Computed values

DFT (PBEsol) run on Nb4Co4SiGe3 [P-43m] (remark: doubtful) finished: harmonic mean of the directional hole effective masses = 0.561 mₑ
r2SCAN meta-GGA run on TiSnPtSe6 [P312] finished: harmonic mean of the directional hole effective masses = 0.600 mₑ
DFT (PBEsol) run on Cd3HgS4 [Pm] finished: harmonic mean of the directional hole effective masses = 0.195 mₑ, enthalpy of mixing ΔH_mix from the R3m end members CdS and HgS = 2.104 meV per atom
r²SCAN+D3(BJ) run on AgCrO3F [C2/m], isolated sheet, 1L finished: harmonic mean of the directional hole effective masses = 1.496 mₑ
DFT (PBEsol) run on SbSeO [C2] finished: harmonic mean of the directional hole effective masses = 0.630 mₑ
HSE06 hybrid DFT run on InGaAl8As8Sb2 [Pm] finished: harmonic mean of the directional hole effective masses = 0.270 mₑ, enthalpy of mixing ΔH_mix from the R3m end members InAl4As4Sb and GaAl4As4Sb = -0.955 meV per atom
DFT-LDA run on LaAt3 [Cmcm], isolated sheet, 2-layer slab finished: harmonic mean of the directional hole effective masses = 0.335 mₑ
rVV10 run on InGa5Se5S [Cm] finished: harmonic mean of the directional hole effective masses = 0.108 mₑ
r²SCAN+D3(BJ) run on InGa3TeSe3 [Cm] finished: harmonic mean of the directional hole effective masses = 0.293 mₑ
DFT (PBEsol) run on rutile-type ZrO2 [P42/mnm] finished: harmonic mean of the directional hole effective masses = 1.943 mₑ
DFT-LDA run on Sn3ZnO4 [Amm2], isolated sheet, 3-layer slab finished: harmonic mean of the directional hole effective masses = 2.021 mₑ
SOGGA11 run on BaAlGaO4 [P63] (remark: doubtful) finished: harmonic mean of the directional hole effective masses = 4.003 mₑ